Compound  Symmetry  System  Theory  Remark  Result
ZrCu5  F-43m  neutral Cu vacancy (16-fold site), 24-atom cell  PBE  -  electronic DOS in a window of about ±0.4 eV centered on the Fermi energy 0.485 states/eV per atom
niobium subcarbide (Nb₂C)  P3̄m1  B on the C site (B_{C}), -1% biaxial strain in the (0001) plane, 1/9 doping  r²SCAN  -  electronic DOS in a window of about ±0.4 eV centered on the Fermi energy 0.427 states/eV per atom
ordered Hf₀.₅Ti₀.₅Si₂  C2/m  -  PBEsol  -  electronic DOS in a window of about ±0.4 eV centered on the Fermi energy 0.270 states/eV per atom
Ta₂VCN₂  P3m1  -  PBEsol  -  electronic DOS in a window of about ±0.4 eV centered on the Fermi energy 0.454 states/eV per atom
Hf₂TiSnS₄Se₄  Cm  -  LDA  -  electronic DOS in a window of about ±0.4 eV centered on the Fermi energy 0.191 states/eV per atom
TiMoS₄  P6̄m2  Cl on the S site (Cl_{S}) (next to 3 Mo), substituted fraction x = 1/16  r²SCAN  -  electronic DOS in a window of about ±0.4 eV centered on the Fermi energy 0.230 states/eV per atom
Li₂CdSiGe₂  R3m  Zn on the Li site (Zn_{Li}) (site 2 of 2), substituted fraction x = 1/8  TPSS  -  electronic DOS in a window of about ±0.4 eV centered on the Fermi energy 0.241 states/eV per atom
Pd₅InP  P4/mmm  Se on the P site (Se_{P}), substituted fraction x = 1/4  WC  -  electronic DOS in a window of about ±0.4 eV centered on the Fermi energy 0.270 states/eV per atom
copper aluminate (CuAl₂O₄)  I4₁/amd  -  PBEsol  doubtful  electronic DOS in a window of about ±0.4 eV centered on the Fermi energy 0.445 states/eV per atom; spin polarization ratio near the Fermi energy -78.53 %
Hf₂Ti₃CN₄  R3̄m  -  LDA (VWN)  -  electronic DOS in a window of about ±0.4 eV centered on the Fermi energy 0.370 states/eV per atom
ordered NbAs₀.₂₅P₀.₇₅  C2  -  rSCAN  -  electronic DOS in a window of about ±0.4 eV centered on the Fermi energy 0.235 states/eV per atom
Ir₅Sn₇  I4mm  -  PBEsol  doubtful  electronic DOS in a window of about ±0.4 eV centered on the Fermi energy 0.372 states/eV per atom
TiWAl₆  C2/m  -  SCAN  -  electronic DOS in a window of about ±0.4 eV centered on the Fermi energy 0.255 states/eV per atom
Hf₂CSn MAX phase  P6₃/mmc  -  PBEsol  doubtful  electronic DOS in a window of about ±0.4 eV centered on the Fermi energy 0.312 states/eV per atom
zirconium mononitride (ZrN)  I4/mmm  biaxially strained by -0.75% in the (001) plane  PBE  -  electronic DOS in a window of about ±0.4 eV centered on the Fermi energy 0.320 states/eV per atom
Pd  Fm-3m  neutral N interstitial, 27-atom cell  vdW-DF-C09  doubtful  electronic DOS in a window of about ±0.4 eV centered on the Fermi energy 1.356 states/eV per atom